DFT (PBE) run on Ca2TiMnO6 (space group P4/mmm, No. 123) (remark: not the ground state) finished: magnetic moment per atom = 0.30 μB per atom
GLLB-SC run on ordered MoS1.5Se0.5, freestanding sheet, +2% biaxial strain in its plane finished: electron effective mass = 0.41 m₀
HSE06 hybrid DFT run on MnCl2 (space group C2/m, No. 12), -2% biaxial strain in the (001) plane finished: magnetic moment per atom = 0.00 μB per atom
DFT (PBE) run on TlPb2 (space group P6/mmm) finished: crystallographic density Dx = 10.69 g cm⁻³, average nearest-neighbor distance = 3.332 angstrom, a-axis length = 5.693 angstrom, unit cell dimension c = 3.424 angstrom, ⟨d⟩ from the Pb site to its 11 NNs = 3.540 angstrom
DFT (PBE) run on Ni7Al2Ga2 (space group P-6m2), -3% biaxial strain in the (0001) plane finished: a-axis length = 3.889 angstrom, unit cell dimension c = 10.02 angstrom, crystallographic density Dx = 7.650 g cm⁻³, average nearest-neighbor distance = 2.359 angstrom, d_min(Ni–first shell) = 2.245 angstrom, maximum distance from Ni to its first-shell neighbors = 2.680 angstrom
DFT (PBEsol) run on CuAuO2 (space group R-3m, No. 166), on the lattice of CuInO2 finished: calculated bandgap energy = 0.00 eV
DFT-LDA run on rhombohedral GeTe finished: calculated direct gap Eg,dir = 0.553 eV
DFT (PBE) run on ordered Ge0.5Sn0.5Ta2C2 (space group Imm2, No. 44) finished: density of states N(E) averaged over approximately EF ± 0.2 eV = 0.609 states/eV per atom
MACE-MPA-0 (machine-learned potential) run on MnFeNi2 (space group Pmmm, No. 47), +1.5% biaxial strain in the (010) plane finished: E_strained − E_unstrained = 3.051 meV atom⁻¹, average of the two in-plane principal stresses (tension taken as positive) = 2.617 GPa
DFT-LDA run on WMoO6 (space group P4cc), -1.5% biaxial strain in the (001) plane (remark: doubtful) finished: electron effective mass = 0.24 m₀
r2SCAN meta-GGA run on ordered Sn0.5Si0.5O2 (space group I-4, No. 82) finished: formation enthalpy = -2.18 eV atom⁻¹
PET-OMat-S (machine-learned potential) run on NaZn2Al2 (space group I4/mmm, No. 139) finished: formation enthalpy = 0.06 eV atom⁻¹
r2SCAN meta-GGA run on Sr2SnTiO6 (space group Pmm2, No. 25) finished: calculated direct gap Eg,dir = 3.178 eV
DFT (PBE) run on YScO3 (space group P3m1, No. 156) (remark: doubtful: it includes the strain energy of another functional's geometry) finished: formation enthalpy = -3.43 eV atom⁻¹
PET-OMat-S+D3(BJ) (machine-learned potential) run on RuNiSi2 (space group P21), -2.4% biaxial strain in the (001) plane finished: E_strained − E_unstrained = 16.42 meV atom⁻¹, average of the two in-plane principal stresses (tension taken as positive) = -9.680 GPa
DFT-LDA run on MgZn2O3 (space group Imm2) finished: electron effective mass = 0.24 m₀